Calculated properties

| Compound | Case | Theory | Remark | Shortest bond from adsorbate C to surface Ta [Å] | C-O bond length within the adsorbate [Å] |
|---|---|---|---|---|---|
| CO adsorbed on a silicon-terminated TaSi₂(10-12) slab precovered with 5.9 oxygen atoms per nm² | periodic surface cell of 1.53 square nanometres | rev-vdW-DF2 | the surface itself rearranges | 2.10 | 1.16 |